First-principles data

HSE06 hybrid DFT run on Cd3Hg5S7Se in P3m1 finished: calculated band-gap energy = 0.4 eV
DFT (PBEsol) run on Al₇P₂AsSb₄ in No. 160 finished: V/N = 26 Å³/atom
PET-OMat-S (machine-learned potential) run on Sc3PtGaAl2SnGe in Ima2 finished: V/N = 19 Å³/atom
r2SCAN+D3(BJ) run on cinnabar-type HgSe in P3221, +1.2% shear strain between [11-20] and [1-100] (remark: doubtful: two programs disagree under rev-vdW-DF2) finished: average nearest-neighbour interatomic distance = 2.527 Å, minimum first-shell coordination distance d_min of Se = 2.527 Å, longest Se–neighbour distance in the first coordination sphere = 2.529 Å
PET-MAD-S 1.6 (machine-learned potential) run on nickel selenide Ni₂Se₃ in No. 148, -0.5% (0001) biaxial strain finished: V/N = 17 Å³/atom
DFT (PBEsol) run on Hf2Co3Ni4 in C2/m, -0.8% biaxial strain in the (010) plane finished: V/N = 12 Å³/atom
LDA+U run on WTeO₆, nanosheet finished: density of states within about 0.2 eV of the Fermi energy = 0.584 states/eV per atom
DFT (PBEsol) run on MgPd₃ intermetallic in No. 59, pressure: 12 GPa finished: density of states within about 0.2 eV of the Fermi energy = 0.728 states/eV per atom
GLLB-SC run on gallium aluminum phosphide GaAlP₂ in No. 156, +2% (0001) biaxial strain finished: average electron effective mass = 0.17 m₀
r2SCAN meta-GGA run on Zn2WO4 in C2/c finished: average electron effective mass = 0.75 m₀
PBEsol+D3 run on barium cadmium oxide BaCdO₂ in No. 152 (remark: doubtful: it includes the strain energy of another functional's geometry) finished: E_form = -1.8 eV atom⁻¹
optPBE-vdW run on Co₂PdCu₂ intermetallic in No. 12 finished: calculated band-gap energy = 0.0 eV